Simulation summary

| crystal | space group | case | method | electron affinity [eV] |
|---|---|---|---|---|
| Bi$_{2}$Sb$_{2}$Se$_{3}$Te$_{3}$ | C2/m | isolated sheet, 1L nanosheet | PBE+D3(BJ) | 4.53 |